[r²SCAN + SOC] TiLi₁₁P₅ [No. 8]: valence spin splitting = 0.00 meV, conduction spin splitting = 24 meV
[r²SCAN + SOC] C₁₆H₁₂BF₄FeNO₂ [No. 2]: valence spin splitting = 0.00 meV, valence spin splitting coefficient α = 0.00 eV Å, conduction spin splitting = 0.00 meV, conduction spin splitting coefficient α = 0.00 eV Å